{"compound": "perovskite cell of 8 BaZrO₃ units with co-substitution of 1 Zr by In and 1 O by F", "system": "unstressed, most stable arrangement identified, Pm space group", "method": "r²SCAN+rVV10", "remark": "not checked against measurements; its symmetry isn't settled", "mean bond length of Ba [Å]": 2.953, "shortest bond of Ba [Å]": 2.820, "effective coordination number of Ba": 11.6, "largest displacement of Ba from its ideal site [Å]": 0.05, "mean bond length of Zr [Å]": 2.096, "shortest bond of Zr [Å]": 1.951}
{"compound": "gaseous TeH(NiPr2)", "system": "name: (diisopropylamido)hydridotellurium", "method": "binary-encounter-Bethe (BEB) theory on Hartree-Fock orbitals with an ωB97M-V threshold", "remark": "not checked against measurements", "total electron-impact ionization cross section at 10 eV [Å²]": 0.981, "total electron-impact ionization cross section at 12 eV [Å²]": 2.05, "total electron-impact ionization cross section at 15 eV [Å²]": 4.33, "total electron-impact ionization cross section at 20 eV [Å²]": 9.51, "total electron-impact ionization cross section at 30 eV [Å²]": 16.9, "total electron-impact ionization cross section at 50 eV [Å²]": 22.7}
{"compound": "the gas-phase protolysis W(OH)3Cl2 + H2O → W(OH)4Cl + HCl", "method": "ωB97M-V//ωB97X-D3(BJ)", "remark": "a structure keeps a stray imaginary mode", "Eckart tunneling factor at the highest transition state (100 °C)": 1.3, "Eckart tunneling factor at the highest transition state (200 °C)": 1.2, "Eckart tunneling factor at the highest transition state (300 °C)": 1.1, "Eckart tunneling factor at the highest transition state (400 °C)": 1.1}
{"compound": "ZrHBr₃* + H* ⟶ ZrBr₃* + H₂* on the Al-terminated (110) slab of ZrAl₃ in the D0₂₃ structure", "method": "optB88-vdW//rev-vdW-DF2", "remark": "the same calculation in rev-vdW-DF2 missed its lab check; only an estimate, as no saddle converged", "activation barrier from the separately adsorbed reactants [eV]": 1.54}
{"compound": "amorphous In-Zn oxide (In:Zn = 1:2)", "system": "H atom (neighbours Zn at 1.63 Å (which has 3 O), Zn at 1.72 Å (3 O); nearest O at 2.74 and 2.86 Å) at an O vacancy holding one H (charge +1; as H on metal; the missing O was bonded to 1 In and 3 Zn; nearest metals Zn at 1.9 Å, Zn at 1.9 Å, In at 2.4 Å, Zn at 2.8 Å and In at 3.0 Å)", "method": "r2SCAN meta-GGA", "remark": "such values missed their lab check, which had only other elements; a learned potential made the glass; includes a lasting rearrangement of the glass; the sign means little, as η is near 1", "quadrupole coupling C_Q of ²H [MHz]": -0.047, "field-gradient asymmetry η": 0.93}
{"compound": "Si monovacancy near the interface between SiO₂ and Si(111)", "system": "1.5 Å into the Si from interface 2, Si coordination 4", "method": "r2SCAN meta-GGA", "remark": "one site in one model; the defect moves or rebonds away from this site; includes a wider rearrangement of the stack; the same calculation in HSE06 missed its lab check", "effective correlation energy U (charge +1) [eV]": 0.39}
{"compound": "H₂* → 2H* step on Ru(101̄5) precovered with 2,3-dimethylbutadiene (dmbd) at 1.8 per nm²", "system": "1.69 nm² cell, dmbd: 2,3-dimethylbutadiene", "method": "optB88-vdW//rev-vdW-DF2", "remark": "not checked against measurements; an adsorbed state may be short-lived; it may split as it lands", "reaction energy (each species adsorbed separately) [eV]": -0.71}
{"compound": "CH₃C(O)CC(CH₃)O* on O-precovered Mo(110), 11.4 O nm⁻²", "system": "A = 1.75 nm²", "method": "RPBE//rev-vdW-DF2", "remark": "the same calculation in rev-vdW-DF2 missed its lab check on clean surfaces; the layer has a lower arrangement that the search missed; the clean surface's cell may differ in width", "change in adsorption energy from the clean surface (positive if weaker) [eV]": 1.57}
{"compound": "amorphous Al2SiO5", "system": "reaction Al-O + HCl → Al-Cl + H-O of one molecule with one Al-O bond, at one 1.75 Å bond picked as typical, with the attacked Al bonded to 4 O, and the leaving O to 1 Si and 2 Al at angles of 116° and 150° to the bond", "method": "rev-vdW-DF2 on r²SCAN+rVV10 geometries", "remark": "not checked against measurements; a learned potential made the glass; the search is unsure in glasses with a metal", "energy of the molecule beside the bond before it reacts (relative to the free gas and the empty glass) [eV]": 3.52}
{"compound": "amorphous InGaZnO4", "system": "O atom (bonded to 1 In, 1 Ga and 1 Zn; 3.81 Å from the defect) at an O vacancy with one H 2.7 Å away (charge -1; as H on metal; the missing O was bonded to 1 In and 3 Zn; the metals nearest to the vacant site are In at 1.4 Å, Zn at 2.2 Å, Zn at 2.4 Å, Zn at 3.0 Å and In at 3.2 Å)", "method": "r2SCAN meta-GGA", "remark": "not checked against measurements; a learned potential made the glass; metals trap two of the electrons, and in HSE06 such forms are almost never as stable as charge +1; includes a lasting rearrangement of the glass; without the cell's charged background, about 0.2 eV higher per unit of positive charge; with the core hole its sign may differ", "initial-state O 1s binding-energy shift (relative to its element's mean in the defect-free film) [eV]": -0.29, "initial-state O 1s binding-energy shift (relative to the same atom without the defect) [eV]": -0.35}
{"compound": "homogeneous gas-phase protolytic reaction between GeHI₃ and HI producing GeI₄ and H₂", "method": "ωB97M-V//ωB97X-D3(BJ)", "Eckart tunneling factor at the highest transition state (100 °C)": 2.4, "Eckart tunneling factor at the highest transition state (200 °C)": 1.7, "Eckart tunneling factor at the highest transition state (300 °C)": 1.4, "Eckart tunneling factor at the highest transition state (400 °C)": 1.3}
{"compound": "adsorbed Si₂Cl₆ on a NiSi(111) surface terminated by nickel and silicon and already carrying 1.9 acetylacetonate ligands per square nanometer", "system": "1.54 nm² cell, acac: acetylacetonate", "method": "r²SCAN+rVV10//rev-vdW-DF2", "remark": "the same calculation in rev-vdW-DF2 missed its lab check on clean surfaces; the clean surface's cell may differ in width", "change in adsorption energy from the clean surface (positive if weaker) [eV]": -0.10}
{"compound": "zinc-blende AlP", "space_group": "F-43m", "system": "Y on Al's site, neutral", "method": "PBEsol (partly with r²SCAN force constants) + T-matrix", "remark": "not checked against measurements; from a small supercell, whose images affect the defect strongly", "lowest resonant phonon-scattering frequency (sharp or broad, from the scattering phase shifts) [THz]": 1.8}
{"compound": "SiO2 on the polar faces of GaN", "system": "N atom (bonded to 1 Ge at 1.87 Å and 3 Ga at 1.97 to 2.02 Å; bonded to the added Ge; 1.4 Å into the GaN from the interface at the Ga face (0001) of GaN) at a Ga dangling bond (backed by three N) with Ge in place of the Ga (charge +1; spin moment 1 μB; 0.7 Å into the GaN from the interface at the Ga face (0001) of GaN) in a stack", "method": "PBEsol ΔSCF on HSE06 geometries", "remark": "atoms' shifts narrowly missed their lab check; one small model of the interface", "initial-state part of the N 1s shift (relative to the same atom without the defect) [eV]": 1.08, "final-state (screening) part of the N 1s shift (relative to the same atom without the defect) [eV]": -0.19}
{"compound": "theta-Al2O3", "space_group": "C2/m", "system": "Hf on Al's site next to Mg on Al's site, charge +1, spin 1/2, on the Al site with 6 O at a mean 1.93 Å and the Al site with 6 O at a mean 1.93 Å, about C1 symmetry, nucleus: Al with 4 O at 1.73 to 1.83 Å, 1.83 Å from the atom with the most spin", "method": "DD-PBE0 on HSE06 geometries", "remark": "HSE06, which gave the structure, may spread the hole too far; the isotropic part lacks core polarization", "isotropic ²⁷Al hyperfine coupling a [MHz]": -23.2, "axial ²⁷Al hyperfine coupling b (A∥ = a + 2b) [MHz]": 1.41}
{"compound": "uncovered (0001) face of titanium", "system": "O atom (in OH; bonded to H, and to 3 Ti of the surface) of reacted acetic acid (split into C2H3O (on Ti) and OH (on Ti)), coverage = 0.84/nm2", "method": "RPBE ΔSCF on r²SCAN+rVV10 geometries", "remark": "not checked against measurements; other products may be lower", "core-level O 1s binding-energy shift (relative to O bonded to H and C in gaseous AcOH, after adding the adsorbate-free surface's work function) [eV]": -2.99}